Calculated properties

- Cu2MoO4 (space group Fddd), Zn on Cu's site: r2SCAN with HSE06 band edges (remark: further charges may be stable) (-1/+1) CTL above the VBM 1.60 eV, (-1/+1) CTL below the CBM 0.94 eV